Computed values

Crystal  Symmetry  Functional  Remark  Formation energy per atom [eV atom⁻¹]
ordered SrNi2Mg1.5Zn1.5  P2/m  OFR2  -  -0.1
LaAuZnSb2  P3m1  PBEsol  -  -0.6
Ga5InP4Sb2  P3m1  r²SCAN  -  -0.3
Cs2RbScF6  Fm-3m  BLYP  -  -3.7
Cs2CaV2O7  I4/mmm  PBE+U  -  -2.4
TaWNbC3  P3m1  HSE06  doubtful: it includes the strain energy of another functional's geometry  -0.4
BaAuLiGe2  I-4m2  r²SCAN  -  -0.6
CaZn5As4  P-3m1  PBEsol  -  -0.3